## Ru(0001)-p(2×2)-O (θ = 1/4, hcp sites), surface Ru atom (bonded to 9 Ru, and to N of the adsorbate; 0.9 Å below the adsorbate-free surface's top heavy atom) beside intact adsorbed NO, surface coverage 0.99 nm⁻²
RPBE ΔSCF on r2SCAN+rVV10 geometries results
Ru 3d5/2 core-level binding energy relative to EF (calibrated against one experimental peak): 280.35 eV
ΔEB(Ru 3d5/2) relative to the substrate line: 0.36 eV